First-principles data

- Gd2S3-type Y2O3(0 0 1) surface [Pnma, no. 62], 12.8 Å thin film: r2SCAN+rVV10 calculated band gap 2.8 eV [experiment: bulk Y2O3 (Ia-3): band gap = 5.6 eV (approximate value)]
- HfMo2O8 [C2/m, no. 12]: rev-vdW-DF2 calculated band gap 3.0 eV